DFT results

transition-state theory on rev-vdW-DF2//r²SCAN+rVV10 gives the reaction O-B(OMe)2* + H2O → O-B(OH)(OMe)* + MeOH (co-reactant's ligand exchange; following O-H* + B(OMe)3 → O-B(OMe)2* + MeOH; the grafted B is bonded to one O of the surface) on (101) surface of α-cristobalite SiO₂ with 4.9 Q³ silanols per nm² (simulation box cross-sectional area: 1.63 nm2) (remark: r2SCAN+rVV10 missed its lab check on barriers; a higher saddle may lie on the way; the products lie above the transition state) a decadic logarithm of the unimolecular rate constant (s⁻¹) for reaction of the adsorbed complex at 300 °C of 5.9 and a decadic logarithm of the unimolecular rate constant (s⁻¹) for reaction of the adsorbed complex at 400 °C of 6.7.